formula; symmetry; case; functional; remark; result
trigonal GaAlNAs; P3m1; (11-20) surface, film thickness 7.2 Å; PW91; -; theoretical electronic band gap 0.54 eV
tetragonal Zr2N; P42/mnm; (001) surface, film thickness 8.2 Å; rev-vdW-DF2; -; density of states N(E) averaged over approximately EF ± 0.2 eV 0.936 states/eV per atom
rhombohedral LiSbO3; R-3; (11-20) surface, film thickness 7.8 Å; DFT (PBEsol); -; ionization energy 7.31 eV
TaNbC2; R-3m; neutral Nb vacancy, 32-atom cell; DFT (PBE); -; density of states N(E) averaged over approximately EF ± 0.4 eV 0.324 states/eV per atom
monoclinic PdSeS; P21/c; -; DFT (PBEsol); -; "unit cell dimension a 5.676 Å; lattice parameter b 7.604 Å; c 5.589 Å; theoretical density 5.988 g/cm^3; average nearest-neighbor distance 2.277 Å; β (conventional cell) 90.60 °"
cubic FeMo3; Fm-3m; -; DFT (PBE); -; "density of states N(E) averaged over approximately EF ± 0.4 eV 0.910 states/eV per atom; spin polarisation in the vicinity of the Fermi level 24.38 %; highest Γ-point phonon frequency of the simulation cell 206.9 cm^-1; maximum atom-resolved spin moment 2.213 μ_B; mixing energy relative to Mo and Fe in the Im-3m structure 143.4 meV/atom"
tetragonal ordered CdS0.5Se0.5; P4/mmm; -; PET-OMAD-S (machine-learned potential); -; heat of formation -0.49 eV/atom
orthorhombic HFeSe2; Pnma; (100) surface, film thickness 17.9 Å; DFT (PBEsol); doubtful; "z_max − z_min of the slab's atomic positions 16.83 Å; minimum nearest-neighbour distance 1.584 Å"
Zr2AlC MAX phase; P63/mmc; (11-20) surface, 4.9 Å film; r2SCAN meta-GGA; -; theoretical electronic band gap 0.00 eV
orthorhombic Ga3Sb2P; Imm2; (010) surface, film thickness 6.2 Å; PBE+D3(BJ); doubtful: the gap is so narrow that the bands may be crossed or inverted; theoretical electronic band gap 0.06 eV
trigonal Al5GaAs6; P31m; -; PET-MAD-S 1.6 (machine-learned potential); -; V/N 22.9 Å³ per atom
BiSb3Te6; -; neutral tellurium vacancy (site 5 of 6) in a sheet, 20-site supercell; HSE06 hybrid DFT; doubtful: the run may have ended in a false, metastable or unconverged electronic or spin state; ionization energy 4.93 eV